Relaxed structures from a DFT study of the reaction Bi (adatom) + Ge (top layer) → Bi (top layer) + Ge (adatom) (incorporation of an adatom) on clean Ge(001)-2×1

They can include metastable forms and reference structures, such as a clean host or a free molecule. Learned potentials proposed many of the starting structures, and made any amorphous part.

A slab (BiGe112H32, net moment 1 μB), relaxed in r2SCAN+rVV10 with the first 64 atoms held:
145
Lattice="16.001 0 0 0 16.001 0 0 0 25" pbc="T T F"
H 2 0.829 6
H 6 0.829 6
H 10.001 0.829 6
H 14.001 0.829 6
H 2 3.171 6
H 6 3.171 6
H 10.001 3.171 6
H 14.001 3.171 6
H 2 4.829 6
H 6 4.829 6
H 10.001 4.829 6
H 14.001 4.829 6
H 2 7.171 6
H 6 7.171 6
H 10.001 7.171 6
H 14.001 7.171 6
H 2 8.83 6
H 6 8.83 6
H 10.001 8.83 6
H 14.001 8.83 6
H 2 11.172 6
H 6 11.172 6
H 10.001 11.172 6
H 14.001 11.172 6
H 2 12.83 6
H 6 12.83 6
H 10.001 12.83 6
H 14.001 12.83 6
H 2 15.172 6
H 6 15.172 6
H 10.001 15.172 6
H 14.001 15.172 6
Ge 2 2 7
Ge 6 2 7
Ge 10.001 2 7
Ge 14.001 2 7
Ge 2 6 7
Ge 6 6 7
Ge 10.001 6 7
Ge 14.001 6 7
Ge 2 10.001 7
Ge 6 10.001 7
Ge 10.001 10.001 7
Ge 14.001 10.001 7
Ge 2 14.001 7
Ge 6 14.001 7
Ge 10.001 14.001 7
Ge 14.001 14.001 7
Ge 0 2 8.414
Ge 4 2 8.414
Ge 8.001 2 8.414
Ge 12.001 2 8.414
Ge 0 6 8.414
Ge 4 6 8.414
Ge 8.001 6 8.414
Ge 12.001 6 8.414
Ge 0 10.001 8.414
Ge 4 10.001 8.414
Ge 8.001 10.001 8.414
Ge 12.001 10.001 8.414
Ge 0 14.001 8.414
Ge 4 14.001 8.414
Ge 8.001 14.001 8.414
Ge 12.001 14.001 8.414
Ge 4.064 0 9.822
Ge 4.021 3.999 9.825
Ge 7.956 4.006 9.837
Ge 12.014 4.001 9.826
Ge 15.941 4.001 9.825
Ge 0 7.994 9.811
Ge 4.064 7.999 9.823
Ge 7.97 7.995 9.818
Ge 12.041 8.003 9.823
Ge 4.014 12.001 9.821
Ge 7.934 12.005 9.82
Ge 12.009 12.002 9.82
Ge 15.953 12.008 9.809
Ge 7.996 15.999 9.833
Ge 12.055 15.999 9.832
Ge 15.98 15.998 9.834
Ge 2.033 -0.001 11.144
Ge 1.973 3.997 11.142
Ge 2.034 8 11.146
Ge 10.004 7.992 11.148
Ge 1.97 12.003 11.143
Ge 9.965 12.022 11.143
Ge 9.991 4.019 11.177
Ge 10.036 15.988 11.176
Ge 6.03 -0.001 11.326
Ge 5.978 4 11.332
Ge 13.968 3.99 11.331
Ge 6.023 7.994 11.337
Ge 14.034 7.981 11.284
Ge 5.966 12.005 11.324
Ge 13.987 12.032 11.291
Ge 14.017 15.989 11.346
Ge 2.001 1.999 12.535
Ge 9.998 2.004 12.546
Ge 2.008 5.997 12.531
Ge 1.984 10.002 12.533
Ge 9.828 10.009 12.484
Ge 2.003 13.999 12.536
Ge 9.993 6.027 12.572
Ge 10.03 13.987 12.575
Ge 14.067 10.003 12.676
Ge 6.005 1.996 12.789
Ge 13.996 1.995 12.802
Ge 6.015 5.99 12.802
Ge 14.027 6.005 12.779
Ge 5.983 10.008 12.78
Ge 6.013 14.003 12.787
Ge 13.983 13.986 12.821
Ge 11.887 9.987 13.794
Ge 11.909 1.839 14.145
Ge 3.918 1.872 14.127
Ge 0.088 2.123 14.129
Ge 8.087 2.103 14.137
Ge 0.099 5.862 14.129
Ge 8.112 5.891 14.124
Ge 11.945 6.043 14.147
Ge 3.92 6.13 14.128
Ge 3.901 9.88 14.118
Ge 0.071 10.129 14.136
Ge 8.043 10.152 14.144
Ge 8.09 13.849 14.134
Ge 0.086 13.865 14.127
Ge 3.923 14.132 14.126
Ge 11.898 14.05 14.189
Ge 3.014 4 14.915
Ge 0.982 7.999 14.912
Ge 3.01 12.008 14.917
Ge 0.99 15.994 14.914
Ge 8.992 15.972 14.903
Ge 10.956 3.941 14.968
Ge 11.072 11.917 15.211
Ge 11.226 8.117 15.319
Ge 3.38 0.001 15.739
Ge 0.622 3.992 15.747
Ge 8.57 3.993 15.723
Ge 3.375 8.009 15.734
Ge 0.61 12.001 15.748
Bi 8.469 8.024 15.816
Ge 8.538 11.987 15.772
Ge 11.368 15.968 15.754
Ge 12.345 10.089 16.398

A slab (BiGe112H32, net moment 1 μB), relaxed in r2SCAN+rVV10 with the first 64 atoms held:
145
Lattice="16.001 0 0 0 16.001 0 0 0 25" pbc="T T F"
H 2 0.829 6
H 6 0.829 6
H 10.001 0.829 6
H 14.001 0.829 6
H 2 3.171 6
H 6 3.171 6
H 10.001 3.171 6
H 14.001 3.171 6
H 2 4.829 6
H 6 4.829 6
H 10.001 4.829 6
H 14.001 4.829 6
H 2 7.171 6
H 6 7.171 6
H 10.001 7.171 6
H 14.001 7.171 6
H 2 8.83 6
H 6 8.83 6
H 10.001 8.83 6
H 14.001 8.83 6
H 2 11.172 6
H 6 11.172 6
H 10.001 11.172 6
H 14.001 11.172 6
H 2 12.83 6
H 6 12.83 6
H 10.001 12.83 6
H 14.001 12.83 6
H 2 15.172 6
H 6 15.172 6
H 10.001 15.172 6
H 14.001 15.172 6
Ge 2 2 7
Ge 6 2 7
Ge 10.001 2 7
Ge 14.001 2 7
Ge 2 6 7
Ge 6 6 7
Ge 10.001 6 7
Ge 14.001 6 7
Ge 2 10.001 7
Ge 6 10.001 7
Ge 10.001 10.001 7
Ge 14.001 10.001 7
Ge 2 14.001 7
Ge 6 14.001 7
Ge 10.001 14.001 7
Ge 14.001 14.001 7
Ge 0 2 8.414
Ge 4 2 8.414
Ge 8.001 2 8.414
Ge 12.001 2 8.414
Ge 0 6 8.414
Ge 4 6 8.414
Ge 8.001 6 8.414
Ge 12.001 6 8.414
Ge 0 10.001 8.414
Ge 4 10.001 8.414
Ge 8.001 10.001 8.414
Ge 12.001 10.001 8.414
Ge 0 14.001 8.414
Ge 4 14.001 8.414
Ge 8.001 14.001 8.414
Ge 12.001 14.001 8.414
Ge 4.039 0.008 9.801
Ge 7.982 0.004 9.817
Ge 12.065 0.005 9.819
Ge 15.988 0.001 9.816
Ge 4.027 3.995 9.836
Ge 7.959 3.999 9.838
Ge 12.006 3.995 9.838
Ge 15.94 4 9.823
Ge 4.063 8.003 9.825
Ge 7.99 8.006 9.838
Ge 12.046 8.007 9.84
Ge 15.985 8.002 9.823
Ge 3.999 11.991 9.81
Ge 7.955 11.999 9.823
Ge 12.026 11.995 9.817
Ge 15.942 11.998 9.818
Ge 2.026 0.001 11.14
Ge 10.029 0.038 11.135
Ge 1.972 4.001 11.145
Ge 2.03 8 11.142
Ge 1.967 11.999 11.147
Ge 9.994 11.985 11.146
Ge 9.975 4.002 11.198
Ge 10.021 8.033 11.196
Ge 5.997 0.016 11.277
Ge 14.039 0.002 11.315
Ge 5.996 3.982 11.349
Ge 13.973 4.002 11.329
Ge 6.026 8.003 11.339
Ge 14.028 8.004 11.327
Ge 5.961 11.965 11.284
Ge 13.98 11.996 11.319
Ge 1.998 1.998 12.532
Ge 1.995 6.001 12.533
Ge 1.99 9.998 12.536
Ge 2.018 14.003 12.529
Ge 10.101 14.017 12.464
Ge 9.975 1.997 12.603
Ge 9.998 6.015 12.575
Ge 9.958 10.045 12.615
Ge 5.936 13.992 12.657
Ge 5.999 1.963 12.812
Ge 14.005 1.994 12.78
Ge 5.982 5.993 12.793
Ge 13.992 6.006 12.787
Ge 5.987 10.008 12.807
Ge 13.99 10.003 12.789
Ge 14.03 14 12.763
Ge 8.077 13.978 13.82
Ge 11.938 1.801 14.134
Ge 3.906 1.854 14.131
Ge 0.085 2.124 14.124
Ge 0.079 5.873 14.122
Ge 8.077 6.018 14.102
Ge 3.902 6.125 14.131
Ge 11.921 6.191 14.148
Ge 3.902 9.862 14.129
Ge 0.077 10.132 14.13
Ge 0.103 13.875 14.113
Ge 3.939 14.122 14.12
Ge 11.953 14.164 14.097
Ge 8.071 1.808 14.197
Ge 11.917 9.829 14.163
Ge 8.058 10.043 14.179
Ge 3.01 3.989 14.911
Ge 11.173 3.989 14.855
Ge 0.974 8.001 14.918
Ge 3.024 11.999 14.907
Ge 11.12 12.012 14.869
Ge 0.996 15.999 14.914
Ge 8.747 3.941 15.228
Ge 8.689 12.112 15.432
Ge 8.926 15.808 15.422
Ge 0.618 3.999 15.732
Ge 3.369 7.996 15.748
Ge 0.63 12.009 15.734
Ge 3.396 15.983 15.745
Ge 11.494 8.005 15.837
Ge 11.463 15.954 15.783
Bi 8.585 7.996 15.916
Ge 7.351 14.094 16.298

A slab (BiGe112H32, net moment 1 μB), relaxed in r2SCAN+rVV10 with the first 64 atoms held:
145
Lattice="16.001 0 0 0 16.001 0 0 0 25" pbc="T T F"
H 2 0.829 6
H 6 0.829 6
H 10.001 0.829 6
H 14.001 0.829 6
H 2 3.171 6
H 6 3.171 6
H 10.001 3.171 6
H 14.001 3.171 6
H 2 4.829 6
H 6 4.829 6
H 10.001 4.829 6
H 14.001 4.829 6
H 2 7.171 6
H 6 7.171 6
H 10.001 7.171 6
H 14.001 7.171 6
H 2 8.83 6
H 6 8.83 6
H 10.001 8.83 6
H 14.001 8.83 6
H 2 11.172 6
H 6 11.172 6
H 10.001 11.172 6
H 14.001 11.172 6
H 2 12.83 6
H 6 12.83 6
H 10.001 12.83 6
H 14.001 12.83 6
H 2 15.172 6
H 6 15.172 6
H 10.001 15.172 6
H 14.001 15.172 6
Ge 2 2 7
Ge 6 2 7
Ge 10.001 2 7
Ge 14.001 2 7
Ge 2 6 7
Ge 6 6 7
Ge 10.001 6 7
Ge 14.001 6 7
Ge 2 10.001 7
Ge 6 10.001 7
Ge 10.001 10.001 7
Ge 14.001 10.001 7
Ge 2 14.001 7
Ge 6 14.001 7
Ge 10.001 14.001 7
Ge 14.001 14.001 7
Ge 0 2 8.414
Ge 4 2 8.414
Ge 8.001 2 8.414
Ge 12.001 2 8.414
Ge 0 6 8.414
Ge 4 6 8.414
Ge 8.001 6 8.414
Ge 12.001 6 8.414
Ge 0 10.001 8.414
Ge 4 10.001 8.414
Ge 8.001 10.001 8.414
Ge 12.001 10.001 8.414
Ge 0 14.001 8.414
Ge 4 14.001 8.414
Ge 8.001 14.001 8.414
Ge 12.001 14.001 8.414
Ge 12.007 0.001 9.83
Ge 4.057 3.997 9.819
Ge 7.993 4.005 9.83
Ge 12.053 4.002 9.832
Ge 15.979 4.002 9.832
Ge 4.019 8 9.824
Ge 7.942 7.997 9.821
Ge 12.015 8.002 9.819
Ge 15.957 7.992 9.808
Ge 0 12.008 9.813
Ge 4.062 12.003 9.82
Ge 7.973 12.008 9.82
Ge 12.043 11.999 9.819
Ge 4.024 15.999 9.829
Ge 7.952 15.997 9.838
Ge 15.936 15.999 9.828
Ge 1.971 0 11.141
Ge 2.029 4 11.145
Ge 1.975 8 11.144
Ge 9.975 8.005 11.146
Ge 2.035 12.005 11.147
Ge 10.012 12.036 11.143
Ge 10.03 4.029 11.176
Ge 9.982 15.993 11.184
Ge 13.962 -0.001 11.334
Ge 6.024 3.983 11.318
Ge 14.017 3.997 11.343
Ge 5.977 8.002 11.328
Ge 13.992 7.969 11.292
Ge 6.016 12.013 11.33
Ge 14.032 12.023 11.285
Ge 5.98 15.981 11.342
Ge 1.998 1.999 12.532
Ge 9.997 2.017 12.548
Ge 2.002 6.002 12.534
Ge 1.983 10.001 12.532
Ge 9.832 10.024 12.48
Ge 2.007 14.006 12.538
Ge 10.045 6.041 12.564
Ge 9.973 13.993 12.587
Ge 14.069 10.001 12.677
Ge 5.999 1.989 12.791
Ge 13.991 1.993 12.806
Ge 5.98 5.985 12.763
Ge 13.997 6.002 12.807
Ge 5.98 10.005 12.78
Ge 6.046 13.995 12.826
Ge 14.008 13.988 12.791
Ge 11.889 9.973 13.792
Ge 8.074 1.817 14.147
Ge 0.086 1.862 14.13
Ge 3.91 2.116 14.125
Ge 11.899 2.115 14.145
Ge 3.914 5.863 14.133
Ge 8.082 6.005 14.064
Ge 0.09 6.124 14.126
Ge 0.071 9.869 14.135
Ge 3.899 10.127 14.12
Ge 8.042 10.168 14.135
Ge 3.93 13.86 14.126
Ge 0.091 14.128 14.128
Ge 11.914 5.895 14.173
Ge 11.936 13.907 14.177
Ge 8.13 13.953 14.189
Ge 9.013 3.919 14.919
Ge 0.988 3.992 14.915
Ge 3.01 7.995 14.914
Ge 0.979 11.997 14.916
Ge 3.018 15.984 14.916
Ge 10.936 0.002 14.961
Ge 11.299 8.06 15.264
Ge 10.999 11.86 15.258
Ge 3.377 3.987 15.741
Ge 0.609 7.993 15.744
Ge 3.371 11.993 15.739
Ge 8.565 15.925 15.717
Ge 0.624 15.995 15.746
Ge 11.388 3.993 15.763
Bi 8.552 8.055 15.824
Ge 8.466 12.013 15.757
Ge 12.339 10.058 16.398

A slab (BiGe112H32, net moment 1 μB), relaxed in r2SCAN+rVV10 with the first 64 atoms held:
145
Lattice="16.001 0 0 0 16.001 0 0 0 25" pbc="T T F"
H 2 0.829 6
H 6 0.829 6
H 10.001 0.829 6
H 14.001 0.829 6
H 2 3.171 6
H 6 3.171 6
H 10.001 3.171 6
H 14.001 3.171 6
H 2 4.829 6
H 6 4.829 6
H 10.001 4.829 6
H 14.001 4.829 6
H 2 7.171 6
H 6 7.171 6
H 10.001 7.171 6
H 14.001 7.171 6
H 2 8.83 6
H 6 8.83 6
H 10.001 8.83 6
H 14.001 8.83 6
H 2 11.172 6
H 6 11.172 6
H 10.001 11.172 6
H 14.001 11.172 6
H 2 12.83 6
H 6 12.83 6
H 10.001 12.83 6
H 14.001 12.83 6
H 2 15.172 6
H 6 15.172 6
H 10.001 15.172 6
H 14.001 15.172 6
Ge 2 2 7
Ge 6 2 7
Ge 10.001 2 7
Ge 14.001 2 7
Ge 2 6 7
Ge 6 6 7
Ge 10.001 6 7
Ge 14.001 6 7
Ge 2 10.001 7
Ge 6 10.001 7
Ge 10.001 10.001 7
Ge 14.001 10.001 7
Ge 2 14.001 7
Ge 6 14.001 7
Ge 10.001 14.001 7
Ge 14.001 14.001 7
Ge 0 2 8.414
Ge 4 2 8.414
Ge 8.001 2 8.414
Ge 12.001 2 8.414
Ge 0 6 8.414
Ge 4 6 8.414
Ge 8.001 6 8.414
Ge 12.001 6 8.414
Ge 0 10.001 8.414
Ge 4 10.001 8.414
Ge 8.001 10.001 8.414
Ge 12.001 10.001 8.414
Ge 0 14.001 8.414
Ge 4 14.001 8.414
Ge 8.001 14.001 8.414
Ge 12.001 14.001 8.414
Ge -0.001 -0.002 9.84
Ge 4.053 -0.002 9.834
Ge 12.065 0 9.823
Ge 4.017 4.004 9.829
Ge 7.944 4.002 9.832
Ge 12.013 3.999 9.824
Ge 15.954 4.006 9.833
Ge 4.058 8 9.82
Ge 7.998 7.991 9.806
Ge 12.049 7.999 9.818
Ge 15.977 7.995 9.817
Ge 4.013 12.002 9.82
Ge 7.958 12.009 9.813
Ge 12.01 12.005 9.818
Ge 15.938 12.005 9.82
Ge 7.976 15.996 9.837
Ge 2.017 8.008 11.136
Ge 10.025 8 11.147
Ge 1.965 12.048 11.143
Ge 10.034 15.998 11.143
Ge 1.983 4.016 11.174
Ge 9.978 4.008 11.161
Ge 9.978 11.991 11.155
Ge 2.039 15.986 11.189
Ge 14.03 -0.002 11.331
Ge 5.969 3.992 11.338
Ge 13.974 3.986 11.322
Ge 6.045 7.972 11.29
Ge 14.014 8 11.314
Ge 5.989 12.03 11.29
Ge 13.963 12.022 11.312
Ge 6.009 15.975 11.351
Ge 9.999 1.996 12.536
Ge 9.965 6.017 12.54
Ge 1.9 10.022 12.482
Ge 9.94 9.986 12.536
Ge 9.996 13.999 12.535
Ge 2.001 2.013 12.555
Ge 2.034 6.043 12.569
Ge 2.039 13.991 12.605
Ge 6.065 10.001 12.663
Ge 13.981 10.012 12.747
Ge 5.996 1.986 12.795
Ge 14.005 1.997 12.798
Ge 6.037 5.995 12.797
Ge 14.012 5.994 12.766
Ge 5.958 13.976 12.836
Ge 14.01 14.005 12.799
Ge 3.928 9.962 13.831
Ge 11.915 1.852 14.134
Ge 0.091 2.116 14.144
Ge 8.083 2.108 14.127
Ge 0.088 5.858 14.133
Ge 8.115 5.891 14.127
Ge 11.915 6.038 14.088
Ge 11.893 9.971 14.074
Ge 8.069 10.114 14.103
Ge 0.036 10.192 14.116
Ge 0.086 13.85 14.148
Ge 8.074 13.877 14.12
Ge 11.913 14.144 14.131
Ge 3.92 1.826 14.15
Ge 3.965 6.085 14.168
Ge 3.884 13.972 14.239
Ge 10.958 3.949 14.919
Ge 0.854 8.038 14.893
Ge 10.937 12.054 14.92
Ge 0.993 15.977 14.917
Ge 8.985 15.99 14.915
Ge 3.019 3.952 14.964
Ge 11.231 8.008 15.409
Ge 3.105 11.86 15.384
Ge 3.284 8.12 15.481
Ge 8.579 3.992 15.715
Ge 8.547 11.995 15.709
Ge 0.615 3.991 15.755
Bi 8.435 8.019 15.836
Ge 0.568 11.983 15.787
Ge 3.363 15.949 15.751
Ge 11.376 15.997 15.75
Ge 4.649 10.133 16.302

A slab (BiGe112H32, net moment 1 μB), relaxed in r2SCAN+rVV10 with the first 64 atoms held:
145
Lattice="16.001 0 0 0 16.001 0 0 0 25" pbc="T T F"
H 2 0.829 6
H 6 0.829 6
H 10.001 0.829 6
H 14.001 0.829 6
H 2 3.171 6
H 6 3.171 6
H 10.001 3.171 6
H 14.001 3.171 6
H 2 4.829 6
H 6 4.829 6
H 10.001 4.829 6
H 14.001 4.829 6
H 2 7.171 6
H 6 7.171 6
H 10.001 7.171 6
H 14.001 7.171 6
H 2 8.83 6
H 6 8.83 6
H 10.001 8.83 6
H 14.001 8.83 6
H 2 11.172 6
H 6 11.172 6
H 10.001 11.172 6
H 14.001 11.172 6
H 2 12.83 6
H 6 12.83 6
H 10.001 12.83 6
H 14.001 12.83 6
H 2 15.172 6
H 6 15.172 6
H 10.001 15.172 6
H 14.001 15.172 6
Ge 2 2 7
Ge 6 2 7
Ge 10.001 2 7
Ge 14.001 2 7
Ge 2 6 7
Ge 6 6 7
Ge 10.001 6 7
Ge 14.001 6 7
Ge 2 10.001 7
Ge 6 10.001 7
Ge 10.001 10.001 7
Ge 14.001 10.001 7
Ge 2 14.001 7
Ge 6 14.001 7
Ge 10.001 14.001 7
Ge 14.001 14.001 7
Ge 0 2 8.414
Ge 4 2 8.414
Ge 8.001 2 8.414
Ge 12.001 2 8.414
Ge 0 6 8.414
Ge 4 6 8.414
Ge 8.001 6 8.414
Ge 12.001 6 8.414
Ge 0 10.001 8.414
Ge 4 10.001 8.414
Ge 8.001 10.001 8.414
Ge 12.001 10.001 8.414
Ge 0 14.001 8.414
Ge 4 14.001 8.414
Ge 8.001 14.001 8.414
Ge 12.001 14.001 8.414
Ge 4.048 0.006 9.809
Ge 7.984 0.001 9.823
Ge 12.06 -0.001 9.823
Ge 15.991 0.006 9.813
Ge 4.016 4.002 9.827
Ge 7.95 4 9.838
Ge 12.007 3.996 9.834
Ge 15.934 3.999 9.824
Ge 4.067 8.001 9.827
Ge 7.986 8.004 9.832
Ge 12.053 8.004 9.833
Ge 15.987 8 9.825
Ge 4.008 11.997 9.818
Ge 7.951 11.996 9.824
Ge 12.024 12 9.818
Ge 15.942 11.998 9.818
Ge 2.027 0.004 11.141
Ge 10.027 0.005 11.148
Ge 1.966 4.004 11.143
Ge 2.034 8 11.143
Ge 1.968 11.998 11.144
Ge 9.989 11.963 11.144
Ge 9.976 4.015 11.182
Ge 10.021 7.988 11.167
Ge 6.009 0.029 11.297
Ge 14.037 0.021 11.308
Ge 5.974 4.02 11.334
Ge 13.966 4.003 11.333
Ge 6.032 7.996 11.342
Ge 14.028 7.993 11.328
Ge 5.971 11.989 11.308
Ge 13.979 11.993 11.32
Ge 1.996 2.003 12.531
Ge 1.996 6.002 12.538
Ge 1.999 9.999 12.536
Ge 1.995 14.003 12.525
Ge 10.018 13.972 12.49
Ge 10.016 1.982 12.568
Ge 9.982 6.013 12.582
Ge 10.021 10.003 12.572
Ge 5.929 14.017 12.709
Ge 14.038 14.021 12.736
Ge 5.984 2.012 12.781
Ge 13.997 2 12.798
Ge 6.023 6.003 12.823
Ge 13.978 5.996 12.796
Ge 6 10.012 12.796
Ge 13.99 9.992 12.786
Ge 8.021 13.992 13.98
Ge 11.939 14.079 14.02
Ge 3.905 1.88 14.126
Ge 0.084 2.134 14.127
Ge 8.062 2.161 14.132
Ge 0.074 5.871 14.124
Ge 8.119 5.929 14.149
Ge 3.916 6.135 14.128
Ge 11.906 9.786 14.133
Ge 3.915 9.867 14.133
Ge 8.117 9.964 14.105
Ge 0.078 10.124 14.121
Ge 0.087 13.876 14.118
Ge 3.899 14.136 14.121
Ge 11.921 1.893 14.181
Ge 11.907 6.161 14.159
Ge 0.985 0.005 14.909
Ge 8.965 0.04 14.865
Ge 3.008 4.012 14.915
Ge 10.986 4.028 14.915
Ge 0.978 7.997 14.916
Ge 3.011 11.999 14.906
Ge 11.497 11.979 15.177
Ge 8.613 12.061 15.344
Ge 3.378 0.007 15.739
Ge 0.616 4.004 15.74
Ge 8.606 4.022 15.711
Ge 3.373 7.999 15.746
Ge 0.616 12.001 15.729
Ge 11.336 15.887 15.674
Ge 11.524 7.989 15.839
Bi 8.613 7.982 15.901
Ge 10.205 13.119 16.864

A slab (BiGe112H32, net moment 1 μB), relaxed in r2SCAN+rVV10 with the first 64 atoms held:
145
Lattice="16.001 0 0 0 16.001 0 0 0 25" pbc="T T F"
H 2 0.829 6
H 6 0.829 6
H 10.001 0.829 6
H 14.001 0.829 6
H 2 3.171 6
H 6 3.171 6
H 10.001 3.171 6
H 14.001 3.171 6
H 2 4.829 6
H 6 4.829 6
H 10.001 4.829 6
H 14.001 4.829 6
H 2 7.171 6
H 6 7.171 6
H 10.001 7.171 6
H 14.001 7.171 6
H 2 8.83 6
H 6 8.83 6
H 10.001 8.83 6
H 14.001 8.83 6
H 2 11.172 6
H 6 11.172 6
H 10.001 11.172 6
H 14.001 11.172 6
H 2 12.83 6
H 6 12.83 6
H 10.001 12.83 6
H 14.001 12.83 6
H 2 15.172 6
H 6 15.172 6
H 10.001 15.172 6
H 14.001 15.172 6
Ge 2 2 7
Ge 6 2 7
Ge 10.001 2 7
Ge 14.001 2 7
Ge 2 6 7
Ge 6 6 7
Ge 10.001 6 7
Ge 14.001 6 7
Ge 2 10.001 7
Ge 6 10.001 7
Ge 10.001 10.001 7
Ge 14.001 10.001 7
Ge 2 14.001 7
Ge 6 14.001 7
Ge 10.001 14.001 7
Ge 14.001 14.001 7
Ge 0 2 8.414
Ge 4 2 8.414
Ge 8.001 2 8.414
Ge 12.001 2 8.414
Ge 0 6 8.414
Ge 4 6 8.414
Ge 8.001 6 8.414
Ge 12.001 6 8.414
Ge 0 10.001 8.414
Ge 4 10.001 8.414
Ge 8.001 10.001 8.414
Ge 12.001 10.001 8.414
Ge 0 14.001 8.414
Ge 4 14.001 8.414
Ge 8.001 14.001 8.414
Ge 12.001 14.001 8.414
Ge 7.984 0.001 9.823
Ge 12.064 -0.001 9.826
Ge 4.005 4.001 9.837
Ge 7.946 4.001 9.827
Ge 12.024 4.004 9.837
Ge 15.952 4.001 9.833
Ge 4.072 7.997 9.824
Ge 7.983 7.998 9.82
Ge 12.039 7.991 9.808
Ge 15.992 8 9.823
Ge 4.026 12.007 9.817
Ge 7.945 12.002 9.822
Ge 11.99 12.011 9.805
Ge 15.95 12.002 9.815
Ge 4.051 15.994 9.834
Ge 15.985 15.996 9.832
Ge 10.031 0.004 11.143
Ge 2.039 7.954 11.144
Ge 10.023 7.998 11.145
Ge 1.984 11.991 11.137
Ge 1.965 4.014 11.186
Ge 9.979 4.014 11.159
Ge 9.972 11.99 11.159
Ge 2.019 15.983 11.174
Ge 6.024 0.005 11.329
Ge 14.03 0.011 11.342
Ge 5.972 4.003 11.325
Ge 13.991 4.017 11.346
Ge 6.038 7.989 11.332
Ge 14.003 7.97 11.284
Ge 5.978 12 11.322
Ge 13.953 12.041 11.268
Ge 9.994 2.001 12.536
Ge 9.961 6.019 12.544
Ge 2.096 9.978 12.487
Ge 9.977 9.983 12.538
Ge 9.987 14.005 12.527
Ge 1.996 1.988 12.554
Ge 1.964 6.008 12.602
Ge 13.952 10.016 12.636
Ge 1.961 13.956 12.57
Ge 5.988 2.003 12.789
Ge 13.997 2.014 12.805
Ge 6.001 5.985 12.8
Ge 14.059 6.023 12.825
Ge 6.039 10.003 12.774
Ge 6 14.005 12.781
Ge 13.968 13.998 12.793
Ge 0.069 10.042 13.844
Ge 3.907 1.882 14.142
Ge 11.905 1.866 14.136
Ge 8.074 2.124 14.125
Ge 0.078 2.172 14.15
Ge 8.099 5.898 14.118
Ge 11.924 6.047 14.082
Ge 3.922 6.143 14.137
Ge 3.969 9.811 14.111
Ge 11.941 9.969 14.08
Ge 8.117 10.109 14.109
Ge 8.08 13.888 14.125
Ge 3.911 14.137 14.128
Ge 11.89 14.153 14.132
Ge 0.124 6.023 14.243
Ge 0.034 13.909 14.175
Ge 8.979 0.009 14.912
Ge 3.009 4.023 14.918
Ge 10.953 3.968 14.92
Ge 3.145 11.959 14.897
Ge 10.962 12.045 14.913
Ge 0.98 0.045 14.962
Ge 11.269 8.01 15.417
Ge 0.911 8.132 15.393
Ge 0.716 11.878 15.495
Ge 3.381 0.003 15.749
Ge 8.573 4.007 15.711
Ge 8.579 11.999 15.707
Ge 11.37 0.008 15.754
Ge 0.636 4.045 15.756
Ge 3.449 8.011 15.773
Bi 8.475 8.008 15.84
Ge 15.361 9.844 16.307
